Relaxed structures from a DFT study of the reaction C(CH3)3* → H* + CH2C(CH3)2(g) (β-hydride elimination; the group's β H atom goes to the Ga atom that bore the alkyl) at a threefold atom at the trench's edge and the dimer atom that it bears (Ga-C(CH3)3 and bare As) on otherwise clean GaAs(001)-β2(2×4)

They can include metastable forms and reference structures, such as a clean host or a free molecule. Learned potentials proposed many of the starting structures, and made any amorphous part.

A slab (As56C4Ga44H33, net moment 1 μB), relaxed in r2SCAN+rVV10 with the first 56 atoms held:
137
Lattice="15.9741 0 0 0 15.9741 0 0 0 25" pbc="T T F"
H 0.833 0 6
H 3.16 0 6
H 7.154 0 6
H 8.82 0 6
H 11.147 0 6
H 15.141 0 6
H 3.16 3.994 6
H 4.827 3.994 6
H 7.154 3.994 6
H 11.147 3.994 6
H 12.814 3.994 6
H 15.141 3.994 6
H 0.833 7.987 6
H 3.16 7.987 6
H 7.154 7.987 6
H 8.82 7.987 6
H 11.147 7.987 6
H 15.141 7.987 6
H 3.16 11.981 6
H 4.827 11.981 6
H 7.154 11.981 6
H 11.147 11.981 6
H 12.814 11.981 6
H 15.141 11.981 6
As 1.997 0 6.994
As 5.99 0 6.994
As 9.984 0 6.994
As 13.977 0 6.994
As 1.997 3.994 6.994
As 5.99 3.994 6.994
As 9.984 3.994 6.994
As 13.977 3.994 6.994
As 1.997 7.987 6.994
As 5.99 7.987 6.994
As 9.984 7.987 6.994
As 13.977 7.987 6.994
As 1.997 11.981 6.994
As 5.99 11.981 6.994
As 9.984 11.981 6.994
As 13.977 11.981 6.994
Ga 1.997 1.997 8.406
Ga 5.99 1.997 8.406
Ga 9.984 1.997 8.406
Ga 13.977 1.997 8.406
Ga 1.997 5.99 8.406
Ga 5.99 5.99 8.406
Ga 9.984 5.99 8.406
Ga 13.977 5.99 8.406
Ga 1.997 9.984 8.406
Ga 5.99 9.984 8.406
Ga 9.984 9.984 8.406
Ga 13.977 9.984 8.406
Ga 1.997 13.977 8.406
Ga 5.99 13.977 8.406
Ga 9.984 13.977 8.406
Ga 13.977 13.977 8.406
As 4.013 2.008 9.805
As 11.972 1.969 9.76
As 0.049 2.066 9.751
As 8.006 2.1 9.818
As 8.005 5.909 9.813
As 4.013 5.978 9.806
As 11.97 9.949 9.759
As 4.012 10.007 9.803
As 8.007 10.04 9.821
As 0.046 10.066 9.754
As 8.003 13.898 9.81
As 4.013 13.977 9.806
As 15.954 5.947 9.894
As 12.049 5.988 9.92
As 15.959 13.934 9.887
As 12.044 13.975 9.894
Ga 8.059 0.012 11.069
Ga 15.791 0.092 11.148
Ga 4.063 7.992 11.138
Ga 8.092 7.96 11.116
Ga 15.765 8.092 11.144
Ga 4.078 0.007 11.16
Ga 12.324 0.067 11.215
Ga 12.163 3.873 11.309
Ga 15.912 3.908 11.335
Ga 4.096 3.99 11.282
Ga 12.288 8.072 11.256
Ga 12.197 11.881 11.26
Ga 15.914 11.913 11.342
Ga 4.092 11.995 11.282
Ga 8.051 11.972 11.345
Ga 8.091 4.021 11.386
As 1.95 0.017 12.448
As 10.151 0.005 12.419
As 1.932 8.008 12.424
As 6.089 0.012 12.465
As 10.148 7.939 12.486
As 6.069 8.015 12.456
As 2.08 3.985 12.75
As 14.081 0.693 12.795
As 14.05 3.216 12.792
As 6.057 3.987 12.837
As 10.092 4.027 12.82
As 14.076 8.745 12.804
As 14.031 11.276 12.804
As 2.08 11.993 12.753
As 6.05 12.001 12.835
As 10.088 11.986 12.772
Ga 2.679 1.855 13.823
Ga 9.504 1.868 13.799
Ga 2.599 6.145 13.786
Ga 2.638 9.849 13.804
Ga 9.496 9.845 13.798
Ga 2.669 14.137 13.804
Ga 9.468 14.131 13.797
Ga 5.896 6.178 14.05
Ga 6.08 1.796 14.115
Ga 6.002 9.814 14.092
Ga 6.074 14.194 14.102
Ga 10.128 6.146 14.202
H 13.212 6.29 14.24
H 12.811 4.665 14.814
C 12.863 5.715 15.104
As 7.963 6.865 15.216
H 12.011 8.324 15.305
As 4.13 1.254 15.615
As 8.046 1.261 15.598
C 11.531 6.22 15.636
As 4.029 6.742 15.598
As 4.069 9.25 15.606
As 7.967 9.295 15.567
As 4.122 14.72 15.602
As 8.028 14.725 15.605
H 13.636 5.799 15.881
C 11.659 7.666 16.106
H 10.933 4.29 16.47
H 10.715 8.061 16.494
C 11.063 5.33 16.785
H 12.395 7.728 16.917
H 10.119 5.674 17.215
H 11.812 5.335 17.587
